HSE06-D3(BJ)//r²SCAN+rVV10 predicts that the ligand transfer F* + NbCl5 → Cl* + NbFCl4, which hands Cl to a top Ga atom (originally bonded to 3 F and 2 O) on fluorinated β-Ga2O3(010), with 11.6 F per nm² (1.37 nm² cell) (remark: r2SCAN+rVV10 missed its lab check on barriers; a higher saddle may lie on the way; a lower path may exist; the surface is metastable, as it has a lower form) has an activation barrier relative to the adsorbed state of 0.53 eV, an E_TS relative to the separated reactants of -1.44 eV and a reverse reaction barrier with the products still adsorbed of 0.09 eV. DFT (r2SCAN) gives an O atom (bonded to 1 In and 2 Ga; 2.69 Å from the defect) at an O vacancy holding one H (charge +1; as H on metal; the missing O was bonded to 2 In and 1 Zn; nearest metals Zn at 2.1 Å, In at 2.1 Å, In at 2.1 Å, Ga at 3.0 Å and Zn at 3.5 Å) in amorphous InGaZnO4 (cooled at 3 K/ps) (remark: such values missed their lab check; a learned potential made the glass) a ¹⁷O C_Q of 4.58 MHz and a quadrupolar asymmetry parameter η_Q of 0.54. HSE06 on r²SCAN geometries gives a Ga atom (neighbours O at 1.80, 1.91, 2.02, 2.03 and 2.04 Å; nearest metal Ga at 2.82 Å; 3.0 Å from the defect) at interstitial H (charge 0; as H on metal; nearest metals Zn at 2.0 Å, Zn at 2.1 Å, Ga at 2.8 Å, Zn at 2.9 Å and Ga at 3.0 Å) in a-InGaZnO (In:Ga:Zn = 2:2:1) (remark: a learned potential made the glass; this method's Ga and In couplings were 30 to 70% too small in two measured radicals; the isotropic part lacks core polarization; this form is never the stable one in HSE06) a Ga-69 isotropic HFCC of -21.2 MHz, a smallest-magnitude principal component of the ⁶⁹Ga HFC tensor of -20.1 MHz, a ⁶⁹Ga hyperfine tensor eigenvalue of second-largest magnitude of -21.4 MHz and a largest-magnitude principal component of the gallium-69 hyperfine interaction of -22.0 MHz. B2GP-PLYP-D3(BJ)//ωB97X-D3(BJ) gives gaseous TiCl3(OiPr) (name: trichloro(isopropoxo)titanium) (remark: not checked against measurements; an electronic state is unsure) a first vertical ionization energy of 11.09 eV. r²SCAN+rVV10 predicts that polar Pca2₁ HfO2 containing Mg on 6.25% of cation sites together with compensating O-site vacancies on 3.12% of O sites ((111) film, +2% biaxial strain, Hf30Mg2O62 SQS cell, single domain, axis 1 = long axis, axis 3 ∥ P (fluorite reference)) has an electronic (clamped-ion) part of the piezoelectric coefficient e33 of 0.49 C/m², an ion-relaxation contribution to e33 of -1.26 C/m² and a clamped-ion component C33 of the elastic tensor of 435 GPa. r²SCAN-D4//PBE0-D3(BJ) predicts that the gas-phase reaction MoO2Cl2 + H2O → MoO2Cl(OH) + HCl (remark: not checked against measurements; the barrier from the reactants' complex may be much higher) has a ΔH‡ (298 K), one step, relative to separated reactants of 38.8 kJ mol⁻¹. PBE0-D3(BJ)//ωB97X-D3(BJ) predicts that the vapor-phase elimination of atomic H from InH3(CO) to give InH2(CO) (remark: not checked against measurements) has a ΔE_diss(0 K) of 2.93 eV. transition-state theory on optB88-vdW//r²SCAN+rVV10 gives the reaction O-H* + Ru(PhEt)(Et-chd) → O-Ru(PhEt)(Et-chd·H)* (Ru(PhEt)(Et-chd) = (1-ethyl-1,4-cyclohexadiene)(ethylbenzene)ruthenium) on model SiOCH: methylated a-SiO2, 2.8 Si-CH3 nm⁻², 1.4 OH nm⁻² (1.45 nm² periodic slab, gas held at 10 Pa) (remark: r2SCAN+rVV10 missed its lab check on sticking probabilities; a lower path may exist; one patch of a glass that a learned potential made; the slab may have a lower form; with estimated vibrations) a log10(k/s⁻¹) from the adsorbed state at 250 °C of 0.0. HISS predicts that a substitutional gold impurity at the hafnium site in monoclinic hafnium oxide (total magnetic moment 0 μB for q = +1 and 1 μB for q = 0, metastable configuration at q = 0) (remark: one charge is never the lowest (negative U); from an extrapolated curve; such barriers missed their lab check, and real ones can be far lower) has a classical barrier to electron trapping by the defect in charge state +1, from configuration-coordinate curves of 1.91 eV. r²SCAN+rVV10 gives Ba-doped monoclinic Hf0.5Zr0.5O2 (P21/c) with Ba on 3.12% of cation sites and charge-compensating vacancies on 1.56% of O sites (epitaxial constraint: polar phase (111), biaxial strain 0%, orientation of lowest energy for this phase, 1 SQS, Zr16Hf15BaO63) (remark: the monoclinic phase is strongly distorted) an effective number of nearest neighbors of O of 3.1 and an average bond distance of O to its bonded neighbors of 2.126 angstrom. rev-vdW-DF2 gives CHCCH* → CHCC* + H* on the N-terminated ε-TaN(10-11) surface (remark: this method missed its lab check) an activation barrier relative to the adsorbed reactant of 0.91 eV. r²SCAN with spin–orbit coupling predicts that hexagonal KAu5 (P6/mmm, #191) (structure optimized with r2SCAN) has a Sharvin conductance per unit area through the (0001) plane of 0.459 ×10¹⁵ S/m², a Sharvin conductance per unit area through the (10-10) plane of 0.354 ×10¹⁵ S/m², a Sharvin conductance per unit area through the (11-20) plane of 0.362 ×10¹⁵ S/m² and a Sharvin conductance per unit area through the (10-11) plane of 0.449 ×10¹⁵ S/m². rev-vdW-DF2 gives NH* + O* → OH* + N* on Rh(211) (remark: this method missed its lab check) an energy barrier measured from the isolated adsorbed reactants of 0.54 eV. HSE06 on r²SCAN+rVV10 geometries predicts that In-doped monoclinic HfO2 (P21/c) with In on 6.25% of cation sites and charge-compensating vacancies on 1.56% of O sites (stress-free, Hf30In2O63 SQS supercell, one configuration) (remark: not checked against measurements) has a relative energy with respect to the ferroelectric Pca2_1 phase of -67.6 meV per formula unit. ωB97M-V/SMD//B3LYP-D4 predicts that F⁻-induced Si–O bond scission in the SiO2 model cluster Si(OH)F2-OSi(OH)3 in water (extra explicit waters: 3, etchant: 1 M, mechanism: associative) (remark: this method missed its lab check; the change with temperature is unreliable) has an overall free-energy barrier ΔG‡ (80 °C, largest climb from the reactants or any earlier minimum) of 74.0 kJ mol⁻¹ and a log₁₀(k_TST/s⁻¹) per bond (80 °C, [etchant] = 1 M) of 1.9. r²SCAN+rVV10 gives Sr-doped antipolar orthorhombic Pbca HfO2 with 3.12% Sr on the cation sites and 1.56% charge-compensating O vacancies on the O sites (epitaxial constraint: polar phase (111), biaxial strain 0%, orientation of lowest energy for this phase, 1 SQS, Hf31SrO63) (remark: not checked against measurements) an energy difference from the polar Pca2_1 film, E − E_film(Pca2_1) of -18.4 meV per formula unit. ωB97X-D3(BJ) predicts that the transition state of the gas-phase abstraction Ru(chd)(CO)3 + CH3 → Ru(cyclo[CH2CHCHCHCHCH])(CO)3 + CH4 (doublet path; chd: 1,3-cyclohexadiene) has a distance between the C and H atoms of the bond being broken of 1.27 angstrom, a Mayer bond order for the C-H bond being cleaved of 0.57, an interatomic distance R(C-H) of the incipient bond of 1.44 angstrom and a BO_Mayer(C–H) of the forming bond of 0.47. HSE06 on r²SCAN+rVV10 geometries gives a free-standing (001) film of 6 cation layers cut from polar orthorhombic (Pca21) Hf0.5Zr0.5O2 (polar axis c, Hf and Zr in alternate planes, at +3% biaxial strain, with 1 × (OH⁻ added on the positive face and H⁺ added on the negative face) per 28 Å² cell) (remark: not checked against measurements; includes the effect of the field from its faces' net charge) an excess energy per surface area (mean of both faces, relative to the equally strained crystal and free H2O at 0 K) of 1.173 J/m² and an energy relative to the bulk monoclinic (P21/c) phase without strain and free H2O at 0 K of 488.3 meV per cation. CCSD(T)//ωB97X-D3(BJ) predicts that the vapor-phase elimination of atomic Cl from IrO2Cl to give IrO2 (remark: not checked against measurements; some of this molecule's thresholds have a large triples correction) has a ΔE_diss(0 K) of 3.43 eV. ωB97M-V//ωB97X-D3(BJ) predicts that gaseous Mo(NMe2)3 (name: tris(dimethylamido)molybdenum) has a Mo 4d AO contribution to the excess-electron MO (optimized anion) of 51 %, a Mo 5s AO contribution to the excess-electron MO (optimized anion) of 38 %, a residual weight of the relaxed anion's extra-electron orbital after projecting out the occupied free-atom shells of 4 % and an RMS radius of the excess-electron orbital in the relaxed anion of 2.5 angstrom. RPBE//rev-vdW-DF2 predicts that the reaction Sc(acac)* → Sc* + acac* on Sc/Si-terminated ScSi(010) (axes c < a < b) (acac: acetylacetonate) (remark: the program warned about an electronic state; the top lies below the separated reactants or products) has an activation barrier relative to the adsorbed reactant of 2.42 eV. detailed balance with unit sticking on optB88-vdW//rev-vdW-DF2 predicts that SiH3I* on Cu(111) (remark: the same calculation in rev-vdW-DF2 missed its lab check on binding energies) has a desorption rate constant at 200 °C, log10(k/s⁻¹) of 10.9, a desorption rate constant at 300 °C, log10(k/s⁻¹) of 11.8 and a desorption rate constant at 400 °C, log10(k/s⁻¹) of 12.5. r²SCAN+rVV10 predicts that adsorbed N2O on bare Ti(0001) (associative (non-dissociative) adsorption at 0.84 nm⁻²) (remark: the slab's magnetism is unchecked; the slab's magnetism is probably much exaggerated; at best metastable, as a reacted form is lower in r2SCAN+rVV10; some Bader basins are ill defined) has a net atoms-in-molecules (Bader) charge on the adsorbate of -2.13 e. B2GP-PLYP-D3(BJ)//ωB97X-D3(BJ) gives the gas-phase dissociative ionization e⁻ + InMe2(NCO) → InMe2⁺ + NCO + 2 e⁻ (remark: not checked against measurements) a thermochemical threshold E_th(0 K) of 10.09 eV. HSE06 ΔSCF predicts that an As atom (bonded to 2 Ga at 2.43 to 2.52 Å and 2 In at 2.64 to 2.66 Å; 4.0 Å from the defect's centre; 4.9 Å into the In0.5Ga0.5As from the interface) at an As vacancy (charge +1; 4.8 Å into the In0.5Ga0.5As from the interface) in a stack of Al2O3 on cation-terminated In0.5Ga0.5As(001) (remark: atoms' shifts narrowly missed their lab check; one small model of the interface; the alloy is an ordered stand-in) has an As 3d binding energy shift referenced to the average in the interior of defect-free In0.5Ga0.5As of 0.42 eV. transition-state theory on optB88-vdW//r²SCAN+rVV10 (no better than guessing on published processes) gives the initial uptake of HfI4 after the inhibitor (dimethylamino)trimethylsilane (100 Pa; a layer with a one-molecule gap in each cell wherever it stays) on bare W(110) vs. a-SiO2 (4.1 OH/nm²) (precursor partial pressure 10 Pa) (remark: r2SCAN+rVV10 missed its lab check on sticking probabilities; first steps on ideal surfaces, not a film's selectivity; one patch of a glass that a learned potential made; the reference surface relaxed to a lower form; the slab has a lower form; this approach missed its lab check on selectivity; uptake on SiO2 may be too high; uptake on W(110) may be too high) a log10 of the W(110)/SiO2 uptake rate ratio at 150 °C of 2.3 and a log10 of the W(110)/SiO2 uptake rate ratio at 250 °C of 2.8. r²SCAN+rVV10 predicts that GaMe3 adsorbed on Ge(100)-(2×1), with one Cl on each dimer atom (associative (non-dissociative) adsorption at 0.78 nm⁻²) (remark: at best metastable, as a reacted form is lower in r2SCAN+rVV10) has an energy cost of deforming the surface to its adsorbed geometry of 0.01 eV, a deformation energy of the adsorbate of 0.01 eV, an interaction energy of the deformed adsorbate and surface of -0.39 eV and a nonlocal dispersion contribution to the adsorption energy of -0.24 eV. r²SCAN with spin–orbit coupling + Boltzmann transport with a constant mean free path predicts that T2-phase Ta5GeB2 (structure optimized with r2SCAN) (remark: not checked against measurements) has an orbital MR (B ⊥ I, Bλ = 100 T nm, three-axis average) of 1.6 %, an orbital MR (B ⊥ I, Bλ = 1000 T nm, three-axis average) of 52 %, an orbital LMR at B × MFP = 100 T nm (mean of three axes) of 0.43 % and an orbital LMR at B × MFP = 1000 T nm (mean of three axes) of 8.4 %. CCSD(T)//ωB97X-D3(BJ) gives the gas-phase protolysis TiBr4 + CH3OH → Ti(CH3O)Br3 + HBr (remark: the same calculation in ωB97M-V missed its lab check on activation energies; its basis overbinds saddles with such heavy atoms, so the barrier is probably too low) an activation enthalpy at 298 K relative to the separated reactants on the singlet surface of 23.3 kJ mol⁻¹. HISS predicts that F_O in amorphous In-Ga-Zn-O (In:Ga:Zn = 5:1:3) (at an O site with original Zn–O bonds of 1.90 and 2.10 Å and In–O bonds of 2.11 and 2.15 Å, E_F at the CBM, referenced to ½F2 and ½O2) (remark: a learned potential made the glass; not checked against measurements; one site in one model) has an energy required to form the defect in charge state +1 of -0.96 eV and an energy required to form the defect in charge state -1 of 1.32 eV. scalar-relativistic r²SCAN predicts that a free pair of neutral copper and tin atoms (most stable electronic state found, plus sign indicates excess positive charge on the Sn side) has a dipole moment function μ(R) at R = 0.3 Å of -1.35 D, a dipole moment function μ(R) at R = 0.35 Å of 0.85 D, a dipole moment function μ(R) at R = 0.4 Å of -0.06 D, a dipole moment function μ(R) at R = 0.45 Å of -0.14 D, a dipole moment function μ(R) at R = 0.5 Å of -1.07 D and a dipole moment function μ(R) at R = 0.6 Å of -1.64 D. RPBE-D3//r²SCAN+rVV10 gives PH3/hydroxylated bixbyite Y2O3(111), bridging OH density 3.1 nm⁻² (associative (non-dissociative) adsorption at 0.52 nm⁻²) (remark: not checked against measurements) an energy of adsorption, negative when adsorption is favorable of -0.43 eV.